formula; symmetry; theory; result
OsSe2Cl12; Fdd2; r2SCAN+rVV10; "electron mass (along b) 7.8 m_e; electron mass (along a) 9.2 m_e"
Tl2SrFeCl6; P21/c; r2SCAN+U+rVV10; formation energy -1.66 eV per atom
Sc₂CI₂; P3̄m1; r2SCAN+rVV10; "electron density of states mass 2.4 m_e; effective density of conduction states at 300 K 9.3e+19 per cm³; distance to the next conduction band 2.36 eV; hole mass 0.50 m_e; hole density of states mass 1.1 m_e; effective density of valence states at 300 K 2.7e+19 per cm³"
AgIn3P2Se2; P-4m2; r2SCAN + spin-orbit coupling; "valence spin splitting 0.00 meV; conduction spin splitting 0.00 meV; conduction spin splitting coefficient α 0.08 eV Å"